Formula	Symmetry	Functional	Result
Ce2HfN2S2	I4/mmm	PBEsol+SOC	magnetization M 0.26 μB/atom
PdPb	Pnma	MN15-L	R at 589 nm 68.40 %; refractive index n (λ = 589 nm) 2.230; imaginary part of the refractive index at 589 nm 4.218; refractive index n (λ = 193 nm) 1.004; imaginary part of the refractive index at 193 nm 1.858
HfMo2CrN4	P3m1	r²SCAN	magnetization M 0.33 μB/atom
NbW5Mo2	P4/mmm	HISS	D(E) averaged from about 0.4 eV below to about 0.4 eV above E_F 0.287 states/eV per atom